First-principles data

tetragonal FeInSc2 (P4/mmm), (110) face, 4.5 Å film
functional: DFT-LDA
workfunction: 3.0 eV